First-principles data

- gas-phase protolysis SiH3N(CH3)2 + CH3C(O)OH → SiH2(N(CH3)2)(OC(CH3)(O)) + H2: transition-state theory with Eckart tunneling on PBE0-D3(BJ)//ωB97X-D3(BJ) (remark: the same calculation in ωB97M-V missed its lab check on rates) log10(k∞/cm³ molecule⁻¹ s⁻¹) at 100 °C -24.4, log10(k∞/cm³ molecule⁻¹ s⁻¹) at 200 °C -22.5, log10(k∞/cm³ molecule⁻¹ s⁻¹) at 300 °C -21.3, log10(k∞/cm³ molecule⁻¹ s⁻¹) at 400 °C -20.5
- isolated gold atom adsorbed on pristine monoclinic ZrO2(-111): PBEsol (remark: the same calculation in r2SCAN+rVV10 missed its lab check on metal adatoms) E_ads (vs. isolated atom, negative = bound) -1.197 eV
- the first transition state in the aqueous cleavage of the Si-O bond of SiF3-OZr(OH)3 (a cluster model of a silicate of Zr) by OH⁻, 3 further explicit waters, etchant at 1 mol/L, associative path; at this point: Si-O forms and H transfer: ωB97M-V/SMD//B3LYP-D4 Wiberg bond index of the Si–O bond to the leaving group 0.89, charge of the central Si in Knizia's intrinsic atomic orbital scheme 2.02 e, partial charge on the leaving oxygen from intrinsic atomic orbital analysis -1.01 e, Wiberg bond index (WBI) for the incipient Si–O bond 0.25
- OH adsorbed on Rh(211) precovered with 1.7 (MeCp) per nm², 1.78 nm² cell: rev-vdW-DF2 (remark: this method missed its lab check on clean surfaces; the layer has a lower arrangement that the search missed) formation energy relative to H2O(g) and H2(g) -0.62 eV
- hexamethyldisilazane on bare titanium (0001), coverage 0.84 per nm², reacted: split into Si2C6H12N (on Ti) and 7 × H (on Ti), 6 C-H and 1 N-H bonds opened: vdW-DF2 (remark: the same calculation in r2SCAN+rVV10 missed its lab check; other products may be lower) E_ads for reactive adsorption from the gas phase (negative if exothermic) -5.58 eV
- non-crystalline In-Ga oxide of metal composition In:Ga = 2:1, O atom (bonded to 4 In at 2.11 to 2.18 Å) (the lower in coupling of 2 such), pristine structure from quench run 5: r2SCAN (remark: such values missed their lab check; a learned potential made the glass) ¹⁷O quadrupolar coupling constant C_Q 1.99 MHz, quadrupolar asymmetry parameter ηQ 0.87
- decomposition of CoCl2* to CoCl* + Cl* over Co/Si-terminated CoSi(100) in the presence of preadsorbed atomic iodine (5.1 atoms/nm²), surface cell area 1.17 nm²: optB88-vdW//rev-vdW-DF2 (remark: this method puts whole depositions too far uphill; the layer rearranges into a higher form than its reference, and a lower one may exist; the search may have missed a lower arrangement of the layer) ΔEr (each adsorbed species calculated separately) -0.07 eV
- (0001) face of beta-Si3N4 carrying 6.0 NH2 sites and 6.0 NH sites per nm², band of the symmetric N-H stretch of weakly hydrogen-bonded NH2 bonded to Si (5 modes per cell) at the reacting site after the step N-H* + MoF6 → N-MoF5* + HF, cell area 1.5 nm²: PBEsol (remark: not checked against measurements; other bonds also changed, which the equation doesn't show; the product may have lower forms) IIR per cell (E ⊥ surface) 24 km/mol
- amorphous Ga-Zn oxide (Ga:Zn = 2:1), O atom (bonded to 2 Ga and 1 Zn; 2.55 Å from the defect) at an O vacancy holding two H (charge 0; as two H on metals; the missing O was bonded to 2 Ga and 1 Zn; nearest metals Ga at 2.0 Å, Zn at 2.0 Å, Ga at 2.3 Å, Ga at 3.2 Å and Ga at 3.2 Å): HSE06 on r2SCAN geometries (remark: such values missed their lab check; a learned potential made the glass) ¹⁷O quadrupolar coupling constant C_Q -5.21 MHz
- bilayer of GaSe-type GaInTe2 (Te-In-Ga-Te from the bottom) on GaSe-type GaInTe2 (Te-Ga-In-Te from the bottom) in AbbA BaaB stacking, registry given bottom first, anions in caps: HSE06 on r2SCAN+rVV10 geometries (remark: not checked against measurements) valence band maximum with respect to the top-side vacuum level, at 0.15 of the Γ→K distance -5.389 eV, projected weight of the highest-energy valence band state on layer 1 from the bottom 50 %, projected weight of the highest-energy valence band state on layer 2 from the bottom 50 %, EC(M) − E_vac,top -3.794 eV, proportion of the conduction-band-edge state localised in layer 1 from the bottom 50 %, proportion of the conduction-band-edge state localised in layer 2 from the bottom 50 %
- fluorinated monoclinic HfO2(-111), with 18.3 F per nm², etch step *HfF4 + *O + HF(g) + HF(g) → *HfF4-F + *O-H + HF(g) (HF splitting its H-F bond over HfF4 and O, with a second HF as the proton's relay), at a site where one Hf atom starts bonded to O at 1.96, O at 1.98, O at 2.22, F at 2.01, F at 2.05, F at 2.14, F at 2.34 Å, 1.31 nm² cell: rev-vdW-DF2//r2SCAN+rVV10 (remark: not checked against measurements; the surface is metastable, as it has a lower form) barrier height measured from the adsorbed state 1.32 eV, apparent activation barrier relative to the separated reactants 0.24 eV
- gaseous Te(iPr)2, name: diisopropyltellurium: binary-encounter-Bethe (BEB) theory on G0W0 levels//ωB97X-D3(BJ) (remark: not checked against measurements) total electron impact ionisation cross-section at 50 eV 23.5 Å², total electron impact ionisation cross-section at 70 eV 24.0 Å², total electron impact ionisation cross-section at 100 eV 22.8 Å², total electron impact ionisation cross-section at 200 eV 17.4 Å², total electron impact ionisation cross-section at 500 eV 9.88 Å², total electron impact ionisation cross-section at 1000 eV 5.91 Å²
- aqueous reaction GeF3-OSi(OH)3 + HF (Ge–O cleavage, Ge silicate cluster model), plus 3 explicit H2O, etchant conc. 1 M, proceeding associatively: r2SCAN-D4/SMD//B3LYP-D4 (remark: this method missed its lab check) Gibbs free energy barrier at 25 °C (largest rise from the reactants or any preceding minimum) 44.1 kJ/mol, common logarithm of the transition-state theory (TST) rate per bond per second in 1 molar etchant at 25 °C 5.1
- amorphous In-Ga-Zn oxide (In:Ga:Zn = 2:3:1), O atom (bonded to 1 In, 1 Ga and 1 Zn; 2.99 Å from the defect) at an O vacancy holding one H (charge +1; as H on metal; the missing O was bonded to 2 In, 1 Ga and 1 Zn; nearest metals Ga at 2.1 Å, In at 2.2 Å, Zn at 2.3 Å, In at 2.9 Å and Ga at 3.5 Å): r2SCAN (remark: not checked against measurements; a learned potential made the glass; without the cell's charged background, about 0.2 eV higher per unit of positive charge; with the core hole its sign may differ) O 1s XPS binding energy shift (initial-state approximation) referenced to the mean of all O sites in the defect-free film -0.31 eV, initial-state O 1s core-level binding energy shift relative to the same atom in the defect-free structure 0.10 eV
- H substituting for one Mo atom at a depth of 1.4 Å in Mo(100), H at the side of the vacancy, vacancy formation included: RPBE on rescaled rev-vdW-DF2 geometries (remark: the same calculation in rev-vdW-DF2 missed its lab check on pure metals; metastable, as a structure with a displaced host atom lies over 1 eV lower) ΔE_sub for H replacing Mo, gas-phase ½ H2 and solid Mo references 1.37 eV, ΔE_seg (this site minus the equivalent site at 4.6 Å depth) -1.55 eV
- W (Pm-3n), interstitial He, another low site, He next to 4 W, 1.79 Å from the nearest ideal W site: r2SCAN (remark: not checked against measurements) ZPE-uncorrected site energy measured from the r2SCAN-preferred helium site (4-fold coordinated by tungsten) 0.08 eV